First-principles data

the magnesium zinc oxide MgZnO₂ (space group R3̄m, No. 166) was studied in LDA, where its total-energy difference E − E_Pna21 equals -5.47 meV atom⁻¹.